Simulation summary

r2SCAN shifted to the HSE06 gap predicts that CsRb2KV2O7 (C2/m) has a 589 nm refractive index for polarization 43° off the c-axis of 1.73, a real part of the refractive index for E ∥ b at 589 nm of 1.82 and a refractive index at 589 nm for light polarized at 30° to a of 1.83. r2SCAN shifted to the HSE06 gap gives GaBiO2S (P4mm) a n_o(589 nm) of 2.65 and a refractive index along the c axis at 589 nm of 2.48. r2SCAN+rVV10 shifted to the HSE06 gap predicts that C18H17F3N2 (P-1) has a refractive index for 589 nm light polarised at an angle of 25° to the b-axis of 1.67, a refractive index at 589 nm for light polarized at 40° to a of 1.77 and a 589 nm refractive index for polarization 38° off the c-axis of 2.06. r2SCAN+rVV10 shifted to the HSE06 gap gives C8H15N3O3S (P-1) a 589 nm refractive index for polarization 34° off the c-axis of 1.55, a refractive index at 589 nm for light polarized at 8° to a of 1.78 and a refractive index for 589 nm light polarised at an angle of 28° to the b-axis of 1.82.